Formula; Symmetry; System; Functional; Result
solid C12H36AsClN2Si4 (SMILES C[Si](C)(C)N([As](Cl)N([Si](C)(C)C)[Si](C)(C)C)[Si](C)(C)C); -; molecular solid, Pbca (No. 61), 8 formula units per unit cell; rev-vdW-DF2; "ρ_calc 1.291 g cm⁻³; lattice constant along the shortest cell axis 13.045 angstrom; second-largest lattice constant 16.503 angstrom; largest lattice constant 20.612 angstrom"
Rh (metallic rhodium); Fm-3m, cubic; randomly distributed I_Rh substitutional defects, 2.9 defects per 100 lattice sites; PBEsol; "crystal density 12.6 g cm⁻³; (V − V_perfect)/V_perfect at equal number of lattice sites (uncertainty ≥ 0.5 pp) 1.7 %"
solid Lu(C5H4SiMe3)3 (C5H4SiMe3 has SMILES C[Si](C)(C)c1cc[cH-]c1); -; molecular solid, Pbca (No. 61), 8 formula units per unit cell; rev-vdW-DF2; "ρ_calc 1.533 g cm⁻³; lattice constant along the shortest cell axis 8.082 angstrom; second-largest lattice constant 22.053 angstrom; largest lattice constant 28.533 angstrom"
solid Gd(bipy)(S2CNEt2)3; -; molecular crystal, SG P21/c, 4 f.u./primitive cell; rev-vdW-DF2; "ρ_calc 1.630 g cm⁻³; lattice repeat distance along the unique axis 10.511 angstrom"
solid Zr(C16H25NSi)(NMe2)2 (C16H25NSi has SMILES CC(C)(C)[N-][Si](C)(C)[c-]1cc2c(c1)C1CCC2C1); -; molecular crystal, space group Pbca, 8 formula units per primitive cell, an ordered model of a disordered crystal; rev-vdW-DF2; "ρ_calc 1.301 g cm⁻³; lattice constant along the shortest cell axis 10.464 angstrom; second-largest lattice constant 15.025 angstrom; largest lattice constant 28.505 angstrom"
Cu (copper); Fm-3m, cubic; randomly distributed Sb_Cu substitutional defects, 2.9 defects per 100 lattice sites; PBEsol; "crystal density 9.31 g cm⁻³; (V − V_perfect)/V_perfect at equal number of lattice sites (uncertainty ≥ 0.5 pp) 3.3 %"